DFT results

At the PBE0-1/3 level, monoclinic HfZrSe4 (P2/m, #10) (remark: doubtful: it includes the strain energy of another functional's geometry) shows an enthalpy of mixing ΔH_mix from the R-3m end members ZrSe2 and HfSe2 of 0.600 meV atom⁻¹.